DFT results

CCSD(T)//PBE0-D3(BJ) gives the gas-phase reaction NHCHCHNH → NHCHCNH + H (remark: not checked against measurements) a Δ<sub>r</sub>H(298 K) of 407.0 kJ/mol. optB88-vdW//rev-vdW-DF2 gives dissociation of adsorbed SiH<sub>3</sub>Cl into SiH<sub>3</sub>* and Cl* on Si-terminated Mo<sub>3</sub>Si(110) (remark: not checked against measurements) a ΔE<sub>rxn</sub> (species adsorbed separately) of 0.13 eV. LAK on r²SCAN geometries predicts that an O atom (bonded to 2 In and 1 Ga; 3.24 Å from the defect) at interstitial H (charge -1; as H on metal; nearest metals Ga at 1.8 Å, Zn at 1.9 Å, In at 2.0 Å, Ga at 3.3 Å and Zn at 3.7 Å) in a-In–Ga–Zn–O with cation ratio In:Ga:Zn = 2:2:1 (remark: such values missed their lab check; a learned potential made the glass; usually not the lowest form at this charge) has a ¹⁷O QCC (C_Q) of 4.58 MHz. RPBE//rev-vdW-DF2 predicts that cyclo[C(C(C)(CH<sub>3</sub>))CHCHC(CO)CHCH]_ad + O_ad → cyclo[C(C(C)(CH<sub>2</sub>))CHCHC(CO)CHCH]_ad + OH_ad on the (10-11) surface of Ru (remark: not checked against measurements) has a ΔE<sub>rxn</sub> (species adsorbed separately) of 0.54 eV. ωB97M-V without VV10//ωB97X-D3(BJ) gives gaseous GaCl2(NHtBu) (name: (tert-butylamido)dichlorogallium) a net dipole moment of 3.08 D. transition-state theory on ωB97M(2)//PBE0-D3(BJ) predicts that the gas-phase reaction SeH(vinyl) → SeH2 + C2H2 (remark: not checked against measurements) has a log10(k∞/s⁻¹) at 200 °C of -23.3, a log10(k∞/s⁻¹) at 300 °C of -16.7 and a log10(k∞/s⁻¹) at 400 °C of -12.0. r²SCAN+rVV10 gives antipolar orthorhombic (Pbca) ZrO2 with Mg on 3.12% of the cation sites and compensating vacancies on 1.56% of the O sites (clamped to the polar phase's (111) plane at +3% biaxial strain, in its own lowest orientation, one quasi-random Zr31MgO63 cell) a unit-cell volume per cation site of 34.96 Å3 and a mean biaxial stress (tension positive) of 10.6 GPa. HSE06 on r²SCAN+rVV10 geometries predicts that O-deficient, Al-doped monoclinic ZrO<sub>2</sub> (P21/c), 6.25% of cation sites holding Al and 1.56% of O sites empty for charge neutrality (ε<sub>xx</sub> = ε<sub>yy</sub> = +1% referred to the polar phase's (001) plane, this phase's own lowest-energy orientation, one SQS realization, Zr<sub>30</sub>Al<sub>2</sub>O<sub>63</sub>) (remark: not checked against measurements) has a ΔE<sub>HOMO</sub> relative to the polar Pca2_1 film, aligned at the anions of 0.09 eV and a conduction band minimum relative to that of the polar Pca21 film (aligned at the anions) of 0.30 eV. transition-state theory on r²SCAN+rVV10 (no better than guessing on published processes) predicts that the initial uptake of tricarbonyl(trimethylenemethane)ruthenium after the inhibitor (dimethylamino)trimethylsilane (100 Pa; a full layer wherever it stays) on bare Ru(0001) versus amorphous HfO2 with 6.7 OH per nm² (precursor at 10 Pa) (remark: this method missed its lab check on sticking probabilities; first steps on ideal surfaces, not a film's selectivity; one patch of a glass that a learned potential made; the limits are for a further step that takes 1 s or no time; this approach missed its lab check on selectivity; uptake on HfO2 is rough; uptake on Ru(0001) is rough) has a log10 uptake-rate ratio, Ru(0001) over HfO<sub>2</sub>, at 150 °C (lower bound) of 9.5, a log10 uptake-rate ratio, Ru(0001) over HfO<sub>2</sub>, at 250 °C (lower bound) of 7.7, an upper limit of log10 of the uptake rate on Ru(0001) over that on HfO<sub>2</sub> at 150 °C of 10.8 and an upper limit of log10 of the uptake rate on Ru(0001) over that on HfO<sub>2</sub> at 250 °C of 11.2. ωB97M-V//PBE0-D3(BJ) predicts that the gas-phase reaction AlCl2(NMe2) → AlHCl2 + MeN=CH2 (remark: not checked against measurements) has a ΔH<sub>rxn</sub> at 298 K of 183.6 kJ/mol, a free energy change ΔG for the reaction at 298 K, 1 bar of 133 kJ/mol, a free energy change ΔG for the reaction at 500 K, 1 bar of 97 kJ/mol and a free energy change ΔG for the reaction at 700 K, 1 bar of 62 kJ/mol. optB88-vdW//rev-vdW-DF2 gives the reaction SiBr4* → SiBr3* + Br* on Si-terminated ZrSi2(021) (axes c < a < b) (remark: the same calculation in rev-vdW-DF2 missed its lab check) a forward activation barrier from the adsorbed reactant of 0.12 eV and a transition-state energy relative to the gas-phase reactant of -0.49 eV. scalar-relativistic r²SCAN predicts that the germanium–mercury neutral-atom pair in isolation (minimum-energy electronic state among those found) has an energy of the second-lowest electron configuration found relative to the lowest at r = 0.35 Å of 0.14 eV, an energy of the second-lowest electron configuration found relative to the lowest at r = 0.4 Å of 0.46 eV, an energy of the second-lowest electron configuration found relative to the lowest at r = 1 Å of 0.77 eV, an energy of the second-lowest electron configuration found relative to the lowest at r = 1.1 Å of 0.75 eV, an energy of the second-lowest electron configuration found relative to the lowest at r = 1.6 Å of 0.99 eV and an energy of the second-lowest electron configuration found relative to the lowest at r = 2.4 Å of 0.91 eV.